Simulation summary

[LDA] SnSb2Te4 (R-3m), Nb substituting for Sb, 1 in 8 (remark: doubtful: it includes the strain energy of another functional's geometry): substitution energy = 0.4 eV